Q: What does HSE06 give for an Y-on-Hf substitution in polar orthorhombic HfO2 in Pca21 (charge +1, spin 1, about C1 symmetry, nucleus: O with 3 Hf at 2.13 to 2.27 Å and 1 O at 2.33 Å, with the most spin) (remark: a lower, rearranged state exists; the defect's images may have set the spin's place; the electron may be partly the host's own)?
A: The ¹⁷O hyperfine coupling (A_xx + A_yy + A_zz)/3 is -27.4 MHz, the electron–nuclear dipolar coupling constant T for ¹⁷O (A∥ = A_iso + 2T) is -45.4 MHz, the quadrupolar coupling constant χ of oxygen-17 is -8.85 MHz, the asymmetry of the EFG tensor is 0.05, the ∫(ρ↑ − ρ↓) dV over the atom's Voronoi cell is 0.581 electrons and the s contribution to the site's PAW-sphere spin magnetisation is 0.011 electrons.